Simulation summary

r²SCAN run on tetragonal Rb2MgGeO4 (space group No. 82) finished: D_calc = 4.136 g/cm³, average nearest-neighbor distance ⟨dNN⟩ = 2.069 Å, a-axis lattice constant = 5.803 Å, lattice constant c = 7.914 Å, Rb–neighbour distance averaged over the 4 closest atoms = 2.907 Å
GGA-PBEsol run on Ba2ScNbO6 (space group C2/m), on the lattice of Sr2ScNbO6 finished: theoretical energy gap = 2.84 eV